Al₀.₃₁₂₅Ga₀.₆₈₇₅N–Al₀.₈₁₂₅Ga₀.₁₈₇₅N heterointerface, pseudomorphic on Al₀.₈₁₂₅Ga₀.₁₈₇₅N(0001) by HSE06 + spin-orbit coupling => electron barrier from Al₀.₃₁₂₅Ga₀.₆₈₇₅N into Al₀.₈₁₂₅Ga₀.₁₈₇₅N 0.685 eV, calculated band gap Eg of Al₀.₃₁₂₅Ga₀.₆₈₇₅N 3.947 eV, calculated band gap Eg of Al₀.₈₁₂₅Ga₀.₁₈₇₅N 5.086 eV
In0.1875Al0.8125As0.625Sb0.375/In0.5Al0.5As0.75Sb0.25 on InP(110) by HSE06 + spin-orbit coupling => electron barrier from In₀.₁₈₇₅Al₀.₈₁₂₅As₀.₆₂₅Sb₀.₃₇₅ into In₀.₅Al₀.₅As₀.₇₅Sb₀.₂₅ -0.302 eV, hole barrier from In₀.₁₈₇₅Al₀.₈₁₂₅As₀.₆₂₅Sb₀.₃₇₅ into In₀.₅Al₀.₅As₀.₇₅Sb₀.₂₅ -0.104 eV, calculated band gap Eg of In₀.₁₈₇₅Al₀.₈₁₂₅As₀.₆₂₅Sb₀.₃₇₅ 1.545 eV, calculated band gap Eg of In₀.₅Al₀.₅As₀.₇₅Sb₀.₂₅ 1.139 eV
BiLuO₃–SrSn₀.₅Ti₀.₅O₃ heterointerface, pseudomorphic on LaScO₃(001) by a dielectric-dependent hybrid + spin-orbit coupling (remark: this method failed a lab check: barrier for electrons) => electron barrier from BiLuO₃ into SrSn₀.₅Ti₀.₅O₃ 0.154 eV
K₀.₅Na₀.₅NbO₃–Sr₀.₅Ca₀.₅HfO₃ heterointerface, pseudomorphic on Y₀.₅Bi₀.₅Sc₀.₅Lu₀.₅O₃(001) by a dielectric-dependent hybrid + spin-orbit coupling (remark: this method failed a lab check: barrier for electrons) => electron barrier from K₀.₅Na₀.₅NbO₃ into Sr₀.₅Ca₀.₅HfO₃ 2.991 eV
GaSb/Al0.125Ga0.875Sb on InAs(001) by HSE06 + spin-orbit coupling => electron barrier from GaSb into Al₀.₁₂₅Ga₀.₈₇₅Sb 0.067 eV, hole barrier from GaSb into Al₀.₁₂₅Ga₀.₈₇₅Sb 0.056 eV, calculated band gap Eg of GaSb 0.610 eV, calculated band gap Eg of Al₀.₁₂₅Ga₀.₈₇₅Sb 0.733 eV
β-Al0.75Ga1.25O3/β-In0.25Ga1.75O3 on β-Ga2O3(−201) by a dielectric-dependent hybrid + spin-orbit coupling => electron barrier from β-Al₀.₇₅Ga₁.₂₅O₃ into β-In₀.₂₅Ga₁.₇₅O₃ -0.618 eV, calculated band gap Eg of β-Al₀.₇₅Ga₁.₂₅O₃ 5.731 eV, calculated band gap Eg of β-In₀.₂₅Ga₁.₇₅O₃ 4.871 eV
In₀.₄₃₇₅Ga₀.₅₆₂₅As₀.₁₂₅P₀.₈₇₅–Al₀.₇₅Ga₀.₂₅As₀.₈₁₂₅P₀.₁₈₇₅ heterointerface, pseudomorphic on GaAs(001) by HSE06 + spin-orbit coupling => electron barrier from In₀.₄₃₇₅Ga₀.₅₆₂₅As₀.₁₂₅P₀.₈₇₅ into Al₀.₇₅Ga₀.₂₅As₀.₈₁₂₅P₀.₁₈₇₅ 0.034 eV, hole barrier from In₀.₄₃₇₅Ga₀.₅₆₂₅As₀.₁₂₅P₀.₈₇₅ into Al₀.₇₅Ga₀.₂₅As₀.₈₁₂₅P₀.₁₈₇₅ 0.095 eV, calculated band gap Eg of In₀.₄₃₇₅Ga₀.₅₆₂₅As₀.₁₂₅P₀.₈₇₅ 1.812 eV, calculated band gap Eg of Al₀.₇₅Ga₀.₂₅As₀.₈₁₂₅P₀.₁₈₇₅ 1.941 eV
YSc₀.₇₅In₀.₂₅O₃–LaScO₃ heterointerface, pseudomorphic on KTaO₃(001) by a dielectric-dependent hybrid + spin-orbit coupling (remark: this method failed a lab check: barrier for electrons) => electron barrier from YSc₀.₇₅In₀.₂₅O₃ into LaScO₃ -0.322 eV
AlAs₀.₅Sb₀.₅–In₀.₅Al₀.₃₇₅Ga₀.₁₂₅As heterointerface, pseudomorphic on InP(001) by HSE06 + spin-orbit coupling => electron barrier from AlAs₀.₅Sb₀.₅ into In₀.₅Al₀.₃₇₅Ga₀.₁₂₅As -0.556 eV, hole barrier from AlAs₀.₅Sb₀.₅ into In₀.₅Al₀.₃₇₅Ga₀.₁₂₅As 0.184 eV, calculated band gap Eg of AlAs₀.₅Sb₀.₅ 1.566 eV, calculated band gap Eg of In₀.₅Al₀.₃₇₅Ga₀.₁₂₅As 1.194 eV
SrTiO₃–LaGa₀.₇₅Y₀.₂₅O₃ heterointerface, pseudomorphic on LaGa₀.₇₅Y₀.₂₅O₃(001) by a dielectric-dependent hybrid + spin-orbit coupling (remark: this method failed a lab check: barrier for electrons) => electron barrier from SrTiO₃ into LaGa₀.₇₅Y₀.₂₅O₃ 2.511 eV
In₀.₈₁₂₅Ga₀.₁₈₇₅P–In₀.₅₆₂₅Al₀.₄₃₇₅As heterointerface, pseudomorphic on InP(001) by HSE06 + spin-orbit coupling => electron barrier from In₀.₈₁₂₅Ga₀.₁₈₇₅P into In₀.₅₆₂₅Al₀.₄₃₇₅As 0.078 eV, hole barrier from In₀.₈₁₂₅Ga₀.₁₈₇₅P into In₀.₅₆₂₅Al₀.₄₃₇₅As -0.153 eV, calculated band gap Eg of In₀.₈₁₂₅Ga₀.₁₈₇₅P 1.368 eV, calculated band gap Eg of In₀.₅₆₂₅Al₀.₄₃₇₅As 1.293 eV
BiScO₃–BaZrO₃ heterointerface, pseudomorphic on LaInO₃(001) by a dielectric-dependent hybrid + spin-orbit coupling (remark: this method failed a lab check: barrier for electrons) => electron barrier from BiScO₃ into BaZrO₃ 1.021 eV
Al₀.₅Ga₀.₅As–AlAs₀.₈₁₂₅P₀.₁₈₇₅ heterointerface, pseudomorphic on GaAs(001) by HSE06 + spin-orbit coupling => electron barrier from Al₀.₅Ga₀.₅As into AlAs₀.₈₁₂₅P₀.₁₈₇₅ -0.360 eV, hole barrier from Al₀.₅Ga₀.₅As into AlAs₀.₈₁₂₅P₀.₁₈₇₅ 0.363 eV, calculated band gap Eg of Al₀.₅Ga₀.₅As 1.956 eV, calculated band gap Eg of AlAs₀.₈₁₂₅P₀.₁₈₇₅ 1.959 eV
Zn0.1875Mg0.8125S/MgS0.875Se0.125 on ZnSe(110) by HSE06 + spin-orbit coupling => electron barrier from Zn₀.₁₈₇₅Mg₀.₈₁₂₅S into MgS₀.₈₇₅Se₀.₁₂₅ 0.160 eV, hole barrier from Zn₀.₁₈₇₅Mg₀.₈₁₂₅S into MgS₀.₈₇₅Se₀.₁₂₅ -0.044 eV, calculated band gap Eg of Zn₀.₁₈₇₅Mg₀.₈₁₂₅S 4.116 eV, calculated band gap Eg of MgS₀.₈₇₅Se₀.₁₂₅ 4.232 eV
AlAs₀.₃₇₅P₀.₆₂₅–Al₀.₄₃₇₅Ga₀.₅₆₂₅P heterointerface, pseudomorphic on AlP(001) by HSE06 + spin-orbit coupling => electron barrier from AlAs₀.₃₇₅P₀.₆₂₅ into Al₀.₄₃₇₅Ga₀.₅₆₂₅P 0.293 eV, hole barrier from AlAs₀.₃₇₅P₀.₆₂₅ into Al₀.₄₃₇₅Ga₀.₅₆₂₅P -0.040 eV, calculated band gap Eg of AlAs₀.₃₇₅P₀.₆₂₅ 1.952 eV, calculated band gap Eg of Al₀.₄₃₇₅Ga₀.₅₆₂₅P 2.205 eV
In₀.₁₂₅Al₀.₃₁₂₅Ga₀.₅₆₂₅N–GaN heterointerface, pseudomorphic on GaN(101̄0) by HSE06 + spin-orbit coupling => electron barrier from In₀.₁₂₅Al₀.₃₁₂₅Ga₀.₅₆₂₅N into GaN 0.010 eV, calculated band gap Eg of In₀.₁₂₅Al₀.₃₁₂₅Ga₀.₅₆₂₅N 3.237 eV, calculated band gap Eg of GaN 3.222 eV
Al₀.₄₃₇₅Ga₀.₅₆₂₅N–Al₀.₆₂₅Ga₀.₃₇₅N heterointerface, pseudomorphic on AlN(101̄0) by HSE06 + spin-orbit coupling => electron barrier from Al₀.₄₃₇₅Ga₀.₅₆₂₅N into Al₀.₆₂₅Ga₀.₃₇₅N 0.233 eV, calculated band gap Eg of Al₀.₄₃₇₅Ga₀.₅₆₂₅N 4.329 eV, calculated band gap Eg of Al₀.₆₂₅Ga₀.₃₇₅N 4.707 eV
ZnSe₀.₀₆₂₅Te₀.₉₃₇₅–Zn₀.₆₂₅Mg₀.₃₇₅Se₀.₂₅Te₀.₇₅ heterointerface, pseudomorphic on ZnSe₀.₀₆₂₅Te₀.₉₃₇₅(110) by HSE06 + spin-orbit coupling => electron barrier from ZnSe₀.₀₆₂₅Te₀.₉₃₇₅ into Zn₀.₆₂₅Mg₀.₃₇₅Se₀.₂₅Te₀.₇₅ -0.131 eV, hole barrier from ZnSe₀.₀₆₂₅Te₀.₉₃₇₅ into Zn₀.₆₂₅Mg₀.₃₇₅Se₀.₂₅Te₀.₇₅ 0.350 eV, calculated band gap Eg of ZnSe₀.₀₆₂₅Te₀.₉₃₇₅ 1.922 eV, calculated band gap Eg of Zn₀.₆₂₅Mg₀.₃₇₅Se₀.₂₅Te₀.₇₅ 2.141 eV
AgNbO₃–BaTiO₃ heterointerface, pseudomorphic on GdScO₃(001) by a dielectric-dependent hybrid + spin-orbit coupling (remark: this method failed a lab check: barrier for electrons) => electron barrier from AgNbO₃ into BaTiO₃ 0.370 eV
Al₀.₁₂₅Ga₀.₈₇₅N–Al₀.₃₇₅Ga₀.₆₂₅N heterointerface, pseudomorphic on AlN(0001) by HSE06 + spin-orbit coupling => electron barrier from Al₀.₁₂₅Ga₀.₈₇₅N into Al₀.₃₇₅Ga₀.₆₂₅N 0.312 eV, calculated band gap Eg of Al₀.₁₂₅Ga₀.₈₇₅N 3.584 eV, calculated band gap Eg of Al₀.₃₇₅Ga₀.₆₂₅N 4.133 eV
In₀.₇₅Al₀.₂₅P–In₀.₈₁₂₅Al₀.₁₈₇₅As heterointerface, pseudomorphic on InP(001) by HSE06 + spin-orbit coupling => electron barrier from In₀.₇₅Al₀.₂₅P into In₀.₈₁₂₅Al₀.₁₈₇₅As -0.531 eV, hole barrier from In₀.₇₅Al₀.₂₅P into In₀.₈₁₂₅Al₀.₁₈₇₅As -0.477 eV, calculated band gap Eg of In₀.₇₅Al₀.₂₅P 1.759 eV, calculated band gap Eg of In₀.₈₁₂₅Al₀.₁₈₇₅As 0.751 eV
Ge–GaAs₀.₁₂₅P₀.₅₆₂₅Sb₀.₃₁₂₅ heterointerface, pseudomorphic on GaAs(110) by HSE06 + spin-orbit coupling (remark: this method failed a lab check: barrier for electrons) => electron barrier from Ge into GaAs₀.₁₂₅P₀.₅₆₂₅Sb₀.₃₁₂₅ 0.331 eV
In0.625Al0.375As0.4375P0.5625/In0.875Ga0.125P on InP(001) by HSE06 + spin-orbit coupling => electron barrier from In₀.₆₂₅Al₀.₃₇₅As₀.₄₃₇₅P₀.₅₆₂₅ into In₀.₈₇₅Ga₀.₁₂₅P -0.277 eV, hole barrier from In₀.₆₂₅Al₀.₃₇₅As₀.₄₃₇₅P₀.₅₆₂₅ into In₀.₈₇₅Ga₀.₁₂₅P 0.035 eV, calculated band gap Eg of In₀.₆₂₅Al₀.₃₇₅As₀.₄₃₇₅P₀.₅₆₂₅ 1.587 eV, calculated band gap Eg of In₀.₈₇₅Ga₀.₁₂₅P 1.345 eV
In₀.₅Ga₀.₅As₀.₈₁₂₅P₀.₁₈₇₅–In₀.₉₃₇₅Al₀.₀₆₂₅P heterointerface, pseudomorphic on InP(001) by HSE06 + spin-orbit coupling => electron barrier from In₀.₅Ga₀.₅As₀.₈₁₂₅P₀.₁₈₇₅ into In₀.₉₃₇₅Al₀.₀₆₂₅P 0.282 eV, hole barrier from In₀.₅Ga₀.₅As₀.₈₁₂₅P₀.₁₈₇₅ into In₀.₉₃₇₅Al₀.₀₆₂₅P 0.412 eV, calculated band gap Eg of In₀.₅Ga₀.₅As₀.₈₁₂₅P₀.₁₈₇₅ 0.789 eV, calculated band gap Eg of In₀.₉₃₇₅Al₀.₀₆₂₅P 1.483 eV